Computed values

Y4SiSb2 [I-42d, no. 122]
functional: r2SCAN+rVV10
formation energy: -1.08 eV/atom

CaFe2Si4O12 [C2, no. 5]
functional: r2SCAN+U shifted to the HSE06 gap
refractive index at long wavelengths: 1.76
electronic permittivity: 3.10
refractive index at 589 nm: 1.79
birefringence at long wavelengths: 0.038
birefringence at 589 nm: 0.045
Abbe number: 31